At the TM level, a sheet of TiSn3S7Se (Pm) (1 layer) shows a CBM depth below vacuum of 5.8 eV.